We ran HSE06 on the La-Au-Cu compound La₂AuCu in P4/mmm and found that its heat of formation is -0.48 eV atom⁻¹.
When LiNi2AsP in Cmcm is calculated with r²SCAN, the heat of formation is -0.52 eV atom⁻¹.
We ran GGA-PBEsol on CsNaMg₂As₂ (cesium sodium magnesium arsenide) in P4mm and found that its heat of formation is -0.63 eV atom⁻¹.
When Hf4GaSi in I422 is calculated with r²SCAN, the heat of formation is -0.63 eV atom⁻¹.
We ran r²SCAN on TaMoRhPt in Pmmm and found that its heat of formation is -0.50 eV atom⁻¹.
When ScInAl₂N₄ (scandium indium aluminum nitride) in R-3m is calculated with AM05, the heat of formation is -0.95 eV atom⁻¹.
We ran r²SCAN on Ag₂ZnSiO₄ in I-42m and found that its heat of formation is -1.58 eV atom⁻¹.
We ran r2SCAN+D3(BJ)-ATM on BaNbBiO6 in P312 and found that its heat of formation is -2.27 eV atom⁻¹.